DFT results

PBEsol predicts that ZrSi₂C₂Sn [P3m1, No. 156] has a volume of 15.6 Å³ per atom.